First-principles data

crystal  symmetry  system  method  remark  γ$_{surf}$ [J/m^2]
CdSnZn2Te4  I-4  (100) surface, 9.8 Å film  PBEsol  -  0.31
(1 0 0)-oriented CuScB surface  Cmcm  3.4 Å thick  r2SCAN+D3(BJ)-ATM  -  2.35
(1 1 0)-oriented PtCaP surface  Pmc2$_1$  11.5 Å thick  r²SCAN  -  1.39
(1 0 0)-oriented Al$_3$IrLa surface  I4mm  6.4 Å thick  r2SCAN+D3(BJ)  -  1.63
(1 0 0)-oriented SnAg$_2$BeS$_4$ surface  I$\bar{4}$2m  7.9 Å thick  r²SCAN  -  0.78
ScPtAgIn  F-43m  (110) surface, 7.0 Å film  PET-MAD-S 1.6 (machine-learned potential)  -  1.12
(0 0 1)-oriented CuHf$_2$Si$_4$ surface  Cmcm  5.5 Å thick  PBEsol  -  2.10
MoAs2  C2/m  (110) surface, 6.1 Å film  HSE06  doubtful: it includes the strain energy of another functional's geometry  1.27
(1 0 0)-oriented Mn$_2$La$_3$N$_5$ surface  Immm  3.6 Å thick  PBEsol  not the ground state  1.12
(1 1 0)-oriented ordered Zr$_{0.8}$Ti$_{0.2}$N surface  I4/m  5.0 Å thick  r²SCAN  -  2.31
Sr3Ga2O6  I4/mmm  (101) surface, 11.3 Å film  PBEsol  -  0.85
(0 0 1)-oriented TcSr$_2$O$_4$ surface  I4/mmm  6.4 Å thick  r²SCAN  -  0.83